First-principles data

According to r²SCAN, an O atom (bonded to 1 In, 1 Ga and 1 Zn; 3.32 Å from the defect) at interstitial H (charge -1; as H on metal; nearest metals In at 1.9 Å, In at 2.0 Å, In at 3.6 Å, In at 3.7 Å and In at 3.7 Å) in low-density amorphous InGaZnO4 (5.53 g/cm³) (remark: not checked against measurements; a learned potential made the glass; usually not the lowest form at this charge; without the cell's charged background, about 0.2 eV higher per unit of positive charge; with the core hole its sign may differ) has an initial-state O 1s core-level binding energy shift relative to the O average in the defect-free film of -0.17 eV and a ΔEB(O 1s, initial state) with respect to the same site in the defect-free cell of 0.01 eV. At the transition-state theory on r2SCAN+rVV10 level, HfCl4 adsorbed on a full inhibitor layer of (dimethylamino)trimethylsilane (bound by SiMe3(NMe2) + H* → SiC3H9* + C2H7N; 2.0 per nm²) on β-Si3N4(0001) with 6.0 OH and 6.0 NH per nm² (1.50 nm² cell, gas at 10 Pa) (remark: not checked against measurements; the slab has a lower form; with estimated vibrations) shows a log10 of the equilibrium fractional coverage of the molecular (non-dissociated) precursor state at 250 °C, ignoring its reactions of -10.1. At the unimolecular rate theory on CCSD(T)//PBE0-D3(BJ) level, gaseous Al(C2H5)F2 (10 Pa in 100 Pa of N2) (remark: the same calculation in ωB97M-V missed its lab check on main-group rates) shows a common logarithm of the total one-step unimolecular decomposition rate constant, in s⁻¹, at 100 °C of -11.8, a common logarithm of the total one-step unimolecular decomposition rate constant, in s⁻¹, at 200 °C of -6.6, a common logarithm of the total one-step unimolecular decomposition rate constant, in s⁻¹, at 300 °C of -3.3, a common logarithm of the total one-step unimolecular decomposition rate constant, in s⁻¹, at 400 °C of -0.9 and a temperature where the summed rate of all one-step unimolecular decomposition channels equals 0.01 s⁻¹ of 350 °C. According to transition-state theory on rev-vdW-DF2//r2SCAN+rVV10, the reaction HfCl4 → HfCl3* + Cl* at a full inhibitor layer of diethyl disulfide (bound by Et2S2 → 2 C2H5S*; 2.5 per nm²) on bare Ru(0001) (1.57 nm² cell, gas at 10 Pa) (remark: not checked against measurements; the inhibitors move aside, over an unknown barrier; the top may be a constrained point on the way into the layer; with estimated vibrations) has an activation energy of the reaction from the adsorbed state, from the local Arrhenius slope at 250 °C of 0.74 eV, a log10 of the rate constant from the adsorbed state in s⁻¹ at 250 °C of 6.0, a base-10 logarithm of the reverse rate coefficient in s⁻¹ at 250 °C of 1.6 and a base-10 logarithm of the per-site forward rate in s⁻¹ at 250 °C, assuming no reverse reaction of -4.0. According to PBEsol on HSE06 geometries, C replacing N (C_N) in wurtzite AlN (#186) (charge +2, spin 1/2, about Cs symmetry, nucleus: Al with 4 N at 1.86 to 2.01 Å, 3.02 Å from the atom with the most spin, mean of 2 alike) (remark: this charge is never the stable one; the ground state is unsure) has a ²⁷Al CQ of 10.3 MHz and a net spin within the atom's Voronoi cell of 0.015 electrons. According to r2SCAN with HSE06 band edges, O on P's site in zinc-blende BP (F-43m) (remark: this method missed its lab check) has a transition level ε(+/0) measured from the VBM of 0.75 eV and a transition level ε(+/0) measured down from the CBM of 1.21 eV. At the r2SCAN on r2SCAN+rVV10 geometries level, a C atom (in a molecule with no bond to the surface; bonded to O and 2 C; one of 2 alike) of intact adsorbed hexafluoroacetylacetone (enol) on amorphous SiO2 surface at a coverage of 4.1 OH per nm² (coverage 0.69 per nm²) (remark: one small patch, and a learned potential made the glass; the surface is metastable, as it has a lower form) shows a ground-state q_Bader(C) of 0.68 e, a Bader atomic charge q(C) in the core-hole final state, hole charge counted of -0.40 e, an increase in the adsorbate's Bader electron population with the core hole (an overestimate of the charge transfer) of 0.05 and a spread of the C 1s initial-state shifts across like atoms (highest minus lowest) of 0.13 eV. According to ωB97M-V/C-PCM//B3LYP-D4 with no outer waters and a literature proton hydration energy, [FeF(H2O)5]⁺(aq) = [FeF(OH)(H2O)4](aq) + H⁺(aq) (remark: the same calculation in ωB97M-V/SMD missed its lab check) has an acid ionization constant (pK_a) at 25 °C of 8.9. According to HSE06-D3(BJ)//r2SCAN+rVV10, tetrakis(dimethylamido)hafnium adsorbed on a full inhibitor layer of (dimethylamino)trimethylsilane (bound by SiMe3(NMe2) + H* → SiC3H9* + C2H7N; 2.7 per nm²), less one molecule per cell, on amorphous MoO3 surface bearing 4.1 OH groups per square nanometer, a model of the native oxide on Mo metal (1.46 nm² cell) (remark: not checked against measurements; one patch of a glass that a learned potential made) has a molecular adsorption energy (negative if bound) of -1.25 eV. According to r2SCAN+rVV10 on rescaled PBEsol geometries, the close-packed A-step edge (square microfacet) on the (111) face of CoSi2 (fluorite structure, unreconstructed, terrace ending in a whole Si-Co-Si layer, one layer high, from the vicinal (335) surface with terraces 11.9 Å wide, lowest-energy edge termination in PBEsol at midway chemical potentials, whose least coordinated atom is Si with 5 neighbours, with 1 more Si atom per period than the crystal and its terraces would have) (remark: such dipoles came out smaller than the few measured ones) has an electric dipole moment of one repeat length of step (positive for work function change ΔΦ < 0) of 0.310 D. At the r2SCAN ΔSCF on r2SCAN+rVV10 geometries level, a surface Ti atom (bonded to 5 O, and to N of the adsorbate; 1.0 Å below the adsorbate-free surface's top heavy atom) beside the adsorbed product of the step Hf(NMe2)4 → Hf(NMe2)3* + NMe2* on clean rutile TiO2(110) (coverage 0.87 per nm²) (remark: its lab check passed, but had no case like this; the product may have lower forms; less sure, as electrons probably drifted into a level that the hole pulls down; less sure for a transition metal in a compound) shows a XPS chemical shift of Ti 2p3/2 from the substrate component of -0.51 eV and a final-state contribution to the Ti 2p3/2 core-level shift relative to the substrate peak of 0.00 eV. At the PBE0-D3(BJ)/SMD//B3LYP-D4 with no outer waters level, the aqueous conversion of [Mn(C6H4O2)(H2O)4] (octahedral, sextet, ligand bound by 2 phenolic O) to [Mn(C6H5O2)(OH)(H2O)2] (trigonal bipyramidal, sextet, ligand bound by 1 phenolic O and 1 phenolic OH, protonated at coordinated phenolic O) (balanced by liquid water; ligand, in any protonation state: catecholate) (remark: not checked against measurements) shows a standard Gibbs energy difference (products − reactants) at 25 °C of 17.5 kJ/mol. At the PW6B95-D3(BJ)//ωB97X-D3(BJ) level, the gas-phase oxidative insertion of Rh(Me-amd)(CO)2 into NH3 to form RhH(Me-amd)(NH2)(CO)2 (Me-amd: N,N'-dimethylacetamidinate) (remark: the same calculation in ωB97M-V missed its lab check on transition metals' reaction enthalpies; a species has a lower, rearranged form) shows a 298 K reaction enthalpy of 118.3 kJ/mol. According to r²SCAN, the 90° Shockley partial in SiC (F-43m) (Burgers vector 1/6⟨112⟩, line along ⟨110⟩, glide plane (111), core structure: glide set, with the single-period reconstruction, dipole array with cores 15 Å apart) (remark: not checked against measurements) has a minimum bond angle at the C core of 96 deg, a widest bond angle at the carbon core of 134 deg, a lowest Voronoi volume change per atom with respect to the bulk, C core of -8.4 % and a most positive relative deviation of an atom's Voronoi cell volume from its bulk value at the C core of 6.5 %. At the PBEsol level, polar orthorhombic (Pca21) ZrO2 with Ce on 12.5% of the cation sites, with the dopants filling adjacent cation planes in turn, normal to the polar phase's c axis (stress-free, Zr28Ce4O64 cell, single domain, axis 1 the long one and 3 along the polarization as counted from fluorite) (remark: not checked against measurements) shows a C11 of 337 GPa, a C22 of 371 GPa, a C33 of 362 GPa, a C23 of 132 GPa, a C13 of 116 GPa and a C12 of 144 GPa. According to B2GP-PLYP-D3(BJ)//ωB97X-D3(BJ), the fragmentation of gaseous CHF2CF2CH2F into CH2FCF2 and CHF2⁻ upon electron capture (parent molecule: 1,1,2,2,3-pentafluoropropane) (remark: not checked against measurements) has a thermochemical reaction threshold ΔE(0 K) of 3.23 eV.